## acetic acid adsorbed on Si(100)-(2×1), with one Cl on each dimer atom, coverage 0.85 per nm², intact
ωB97M-V//r2SCAN+rVV10 results
remark: not checked against measurements
adsorption energy, negative when adsorption is favourable: -0.39 eV

## ClF3 adsorbed on a freestanding MoS2 monolayer with one S vacancy per 16 top-layer S sites, molecularly adsorbed at 0.72 per nm²
HSE06-D3//r2SCAN+rVV10 results
remark: not checked against measurements; at best metastable, as a reacted form is lower in r2SCAN+rVV10
adsorption energy, negative when adsorption is favourable: -0.32 eV

## CF2 precursor or reactant on a fluorinated monoclinic HfO2(-111) surface with 18.3 fluorine atoms per nm², molecularly adsorbed at 0.76 per nm²
RPBE-D3//r2SCAN+rVV10 results
remark: not checked against measurements; the surface is metastable, as it has a lower form
adsorption energy, negative when adsorption is favourable: -0.49 eV

## CH3F on clean NiSi(010) (Pnma setting, b the shortest axis), molecularly adsorbed at 0.89 per nm²
r2SCAN+rVV10 results
remark: not checked against measurements; the thin slab distorts; the surface is metastable, as it has a lower form
adsorption energy, negative when adsorption is favourable: -0.37 eV

## atomic F adsorbed on bare WC(0001), ending in W, coverage of 1.14 nm⁻²
vdW-DF2 results
remark: the same calculation in r2SCAN+rVV10 missed its lab check
adsorption energy, negative when adsorption is favourable: -4.98 eV
binding energy relative to ½ F2 (negative = more stable than ½ F2): -4.07 eV

## atomic F adsorbed on AlN(10-10), with one F on each top Al and one H on each top N, coverage of 1.08 nm⁻²
ωB97M-V//r2SCAN+rVV10 results
remark: not checked against measurements; a bond of the surface opens
adsorption energy, negative when adsorption is favourable: -1.59 eV
binding energy relative to ½ F2 (negative = more stable than ½ F2): -0.77 eV

## 1,3-butadiene adsorbed on bare Cu(111), molecularly adsorbed at 1.14 per nm²
rev-vdW-DF2 results
remark: the same calculation in r2SCAN+rVV10 missed its lab check
adsorption energy, negative when adsorption is favourable: -0.77 eV

## Al(N(CH3)2)Cl2 adsorbed on Al/Sc-terminated Al3Sc(111)
r2SCAN+rVV10//rev-vdW-DF2 results
remark: the same calculation in rev-vdW-DF2 missed its lab check
surface binding energy of the adsorbate, Eb (negative if bound): -2.13 eV
formation energy w.r.t. Al(s) + CH4(g) + NH3(g) + HCl(g) + H2(g): -2.50 eV